| formula | symmetry | functional | calculated E_g^dir [eV] | ρ [g/cm3] | E_compound − E_competing phases [meV atom⁻¹] | experimental value |
|---|---|---|---|---|---|---|
| GaGeTe | R-3m | HSE06+D3 | 0.91 | 5.64 | -1 | density = 5.3 g/cm³ (rhombohedral, directly measured, below X-ray density) |